{"formula": "an O vacancy near the interface of amorphous HfO2 on amorphous InGaZn4O7", "case": "0.6 Å into the amorphous InGaZn4O7 from interface 1", "xc": "HSE06", "remark": "one site in one model; one charge is only metastable; the defect moves or rebonds away from this site; a lower state of another sort isn't counted; a lower structure may be missing; this method missed its lab check", "(+2/+1) charge transition level above the a-InGaZn4O7 VBM [eV]": 3.78}